DFT results

| compound | symmetry | case | functional | remark | interaction energy of the pair (negative for attraction) [eV] |
|---|---|---|---|---|---|
| Hf2Pd2Te7Cl | P-3m1 | middle pair | MACE-MPA-0 (machine-learned potential) | doubtful: it includes the strain energy of another functional's geometry | 0.975 |
| Nb2Pt2S7Br | Cm | two solute atoms near each other | PET-OMat-S (machine-learned potential) | doubtful: it includes the strain energy of another functional's geometry | 1.203 |
| Si10C9Br | P3m1 | middle pair | SevenNet-l3i5 (machine-learned potential) | - | 0.419 |
| K8CaSe9 (potassium calcium selenide) | Cm | middle pair | PET-MAD-S 1.6 (machine-learned potential) | - | 0.134 |
| Be6Cd2Zn4Te11Br | Cm | middle pair | r2SCAN0 | doubtful: it includes the strain energy of another functional's geometry | -1.739 |
| Co3Ni2ZnSi9 | C2 | middle pair | GFN1-xTB (tight binding) | doubtful: it includes the strain energy of another functional's geometry | -0.057 |
| Zn13Fe2S6Se9 | P1 | two solute atoms near each other | HSE06 | doubtful: the reference from which the result counts may be unsound | -0.010 |
| Ag10FeCu5 intermetallic | Cm | two solute atoms near each other | r2SCAN | doubtful: the run may have ended in a false, metastable or unconverged electronic or spin state | -0.383 |
| Al25Te2P27 | Cm | two solute atoms near each other | optPBE-vdW | doubtful | -0.856 |
| WSi7GeC7 | Cm | well-separated dopants | r2SCAN | doubtful: the cells may differ in a second way, such as a distortion that only some of them made, so their differences needn't come from the stated change | -1.146 |
| Mn4BeSn7 | Immm | middle pair | HSE06 | doubtful: it includes the strain energy of another functional's geometry | -0.437 |
| Hf2Zr5TaON7 | P1 | middle pair | PBEsol | doubtful: the reference from which the result counts may be unsound | 0.162 |
| Bi3Sb3O3AsS5 | Cmm2 | middle pair | r2SCAN+D3(BJ) | doubtful | 1.183 |
| Ba6Cu3Al2Ga19 intermetallic | P1 | two solute atoms near each other | HSE12s | doubtful: it includes the strain energy of another functional's geometry | 0.149 |
| Sr4Zn3SF13 | P-62m | middle pair | vdW-DF-cx | doubtful: it includes the strain energy of another functional's geometry | 0.441 |
| Ti2Ir13Rh intermetallic | P4_2/mcm | middle pair | OFR2 | doubtful: it includes the strain energy of another functional's geometry | 0.019 |
| Zn8BS9 | Cm | two solute atoms near each other | HSEsol | doubtful: it includes the strain energy of another functional's geometry | -1.059 |
| In3Ga6As8Te | R3m | well-separated dopants | r2SCAN+rVV10 | doubtful | 0.151 |
| HfIn7Bi8 intermetallic | C2 | two solute atoms near each other | vdW-DF-cx | doubtful: it includes the strain energy of another functional's geometry | -0.366 |
| Ge3Bi10Se2Te21 | P3 | close pair | B3LYP | doubtful: it includes the strain energy of another functional's geometry | -0.246 |
| Mg4B15Ge | P1 | two solute atoms near each other | HSE06 | doubtful: it includes the strain energy of another functional's geometry | -1.122 |
| TaMo3Se7Cl | P1 | middle pair | MS0 | doubtful: it includes the strain energy of another functional's geometry | 0.405 |
| Zr3Ti5PN7 | P1 | two solute atoms near each other | HSE06 | doubtful: it includes the strain energy of another functional's geometry | -0.605 |
| Nb8CuRh7 intermetallic | Fmmm | two solute atoms near each other | MACE-MPA-0 (machine-learned potential) | - | -0.062 |
| Ge6Si9Sb | C2/m | well-separated dopants | WC | doubtful: it includes the strain energy of another functional's geometry | 0.074 |
| Y3Cu9ZnGa5 intermetallic | C2/c | well-separated dopants | BEEF-vdW | doubtful: it includes the strain energy of another functional's geometry | 0.015 |
| Mg8O2AsS5 | P1 | two solute atoms near each other | HSEsol | doubtful: it includes the strain energy of another functional's geometry | -1.448 |
| Sn5PbSiO8 | P1 | two solute atoms near each other | TM | doubtful: it includes the strain energy of another functional's geometry | 0.043 |
| Ge8Ru2AsP7 | P1 | two solute atoms near each other | HISS | doubtful: it includes the strain energy of another functional's geometry | -0.009 |
| HfNb5Mn4Ru2 intermetallic | I4mm | well-separated dopants | HSE06 | doubtful: it includes the strain energy of another functional's geometry | -0.155 |
| Cd3Zn6Se3AsTe5 | Cm | middle pair | SOGGA | doubtful: it includes the strain energy of another functional's geometry | -0.005 |
| Zn6AgTi7O21 (zinc silver titanium oxide) | P1 | middle pair | MACE-MPA-0+D3(BJ) (machine-learned potential) | - | 0.201 |